r2SCAN run on In2Ga2N3As [Cm], (010) surface, 3.4 Å film finished: surface energy = 0.50 J/m2
r2SCAN+D4 run on ZnSrO₂ [Pnma], (010) slab, 8.3 Å thick film finished: surface energy = 1.64 J/m2
r2SCAN run on PdRhLaP₂ [P4/nmm], (100) slab, 4.2 Å thick film finished: surface energy = 1.21 J/m2
PBEsol run on AgHf₆Sb₂ [P6̄2m], (101̄0) slab, 13.3 Å thick film finished: surface energy = 1.82 J/m2
HISS run on ordered Rb₀.₅K₀.₅CdAs [P3̄m1], (112̄0) slab, 6.8 Å thick film (remark: doubtful: it includes the strain energy of another functional's geometry) finished: surface energy = 0.50 J/m2
r2SCAN run on Nb5V [C2/m], (100) surface, 4.8 Å film finished: surface energy = 2.25 J/m2
PBEsol run on AlRu₄Ti₅ [P4/mmm], (110) slab, 4.3 Å thick film finished: surface energy = 2.38 J/m2
GAM run on AlKFr₂Cl₆ [Fm3̄m], (110) slab, 7.5 Å thick film (remark: doubtful: it includes the strain energy of another functional's geometry) finished: surface energy = 0.22 J/m2
HSE06 run on YPt3As [I4mm], (100) surface, 4.0 Å film (remark: doubtful: it includes the strain energy of another functional's geometry) finished: surface energy = 1.28 J/m2
PBEsol run on W₅V₃ [P4/mmm], (110) slab, 8.7 Å thick film finished: surface energy = 3.35 J/m2
MACE-MPA-0 (machine-learned potential) run on ordered NiGe₀.₅Si₀.₅ [Pmc2₁], (010) slab, 11.3 Å thick film finished: surface energy = 1.86 J/m2
SevenNet-0 (machine-learned potential) run on CuHf₂Ge₂ [C2/m], (010) slab, 7.6 Å thick film finished: surface energy = 1.57 J/m2
r2SCAN run on Co₈Mn [I4/mmm], (001) slab, 5.2 Å thick film finished: surface energy = 2.42 J/m2
r2SCAN run on hexagonal ZrO [P6̄2m], (101̄0) slab, 16.7 Å thick film finished: surface energy = 2.47 J/m2
SevenNet-l3i5 (machine-learned potential) run on CuTlF₃ [I4/mcm], (100) slab, 8.9 Å thick film finished: surface energy = 0.16 J/m2
r2SCAN run on WNbGe₂Si₂ [C2/m], (100) slab, 16.3 Å thick film finished: surface energy = 1.73 J/m2
PET-OMat-S (machine-learned potential) run on rammelsbergite (NiAs₂) [Pnnm], (100) slab, 11.8 Å thick film finished: surface energy = 1.20 J/m2
PBEsol run on PdHf₂H₂ [I4/mmm], (101) slab, 12.2 Å thick film finished: surface energy = 2.08 J/m2
HSE06 run on LaBaNO [R3m], (112̄0) slab, 5.7 Å thick film finished: surface energy = 1.10 J/m2
PBEsol run on LaPdPb [P-62m], (10-10) surface, 20.1 Å film finished: surface energy = 1.10 J/m2
PBEsol run on CuCaAs [P6̄m2], (112̄0) slab, 6.1 Å thick film finished: surface energy = 1.15 J/m2
EAM (force field) run on Cu₅CoTi₆ [C2/m], (001) slab, 6.3 Å thick film finished: surface energy = 1.58 J/m2
PBEsol run on Ni6Zn8Ga [R-3], (10-11) surface, 11.1 Å film finished: surface energy = 1.58 J/m2
PET-OMat-S (machine-learned potential) run on AgCl [P42/mnm], (100) surface, 3.5 Å film finished: surface energy = 0.06 J/m2
r2SCAN+SOC run on WTa₂Zr₂C₅ [C2/m], (100) slab, 18.4 Å thick film (remark: doubtful: it includes the strain energy of another functional's geometry) finished: surface energy = 3.26 J/m2
PBEsol run on CuYSi [P6₃/mmc], (112̄0) slab, 10.2 Å thick film finished: surface energy = 1.82 J/m2
HSE06 run on In₃CuPt₂La₃ [P6̄2m], (101̄0) slab, 20.0 Å thick film (remark: doubtful: it includes the strain energy of another functional's geometry) finished: surface energy = 1.17 J/m2
rev-vdW-DF2 run on VNb₂Si₂ [P4/mbm], (100) slab, 13.0 Å thick film (remark: doubtful: it includes the strain energy of another functional's geometry) finished: surface energy = 2.78 J/m2
HSE12s run on NiPd₂Co₂ [R3m], (112̄0) slab, 6.5 Å thick film (remark: doubtful: it includes the strain energy of another functional's geometry) finished: surface energy = 1.24 J/m2
PET-OMAD-S (machine-learned potential) run on ZnCuIr₂ [P4mm], (110) slab, 3.8 Å thick film finished: surface energy = 2.38 J/m2
r2SCAN run on Ir₂LaMgGe₂ [P3̄m1], (101̄0) slab, 15.0 Å thick film finished: surface energy = 1.47 J/m2
PET-OMat-S (machine-learned potential) run on TiTaIr2 [P4/mmm], (110) surface, 10.2 Å film finished: surface energy = 2.37 J/m2